free-standing (110) slab of tetragonal (P42/nmc) HfO2 with 8 cation layers, indexed with a = 3.6 Å, b = 3.6 Å, c = 5.2 Å, coverage of 2 H2O per 26 Å² on each surface; LDA on r2SCAN+rVV10 geometries (remark: not checked against measurements; it may have no barrier to the lower form; only metastable); energy relative to the bulk monoclinic (P21/c) phase and free H2O at 0 K -22.8 meV per cation
vacuum-separated Hf0.5Zr0.5O2 (-111) slab containing 2 cation layers and constructed from the monoclinic structure (space group P21/c), Hf and Zr on alternating planes, each surface covered with 4 H2O per 44 Å² cell; PBEsol on r2SCAN+rVV10 geometries (remark: not checked against measurements); energy relative to the bulk monoclinic (P21/c) phase and free H2O at 0 K -345.3 meV per cation
free-standing (001) slab of tetragonal (P42/nmc) ZrO2 with 8 cation layers, indexed with a = 3.6 Å, b = 3.6 Å, c = 5.2 Å, coverage of 2 H2O per 26 Å² on each surface; r2SCAN+rVV10 (remark: not checked against measurements; it may have no barrier to the lower form; only metastable); energy relative to the bulk monoclinic (P21/c) phase and free H2O at 0 K 101.1 meV per cation; energy above the lowest structure found for this film 87 meV per cation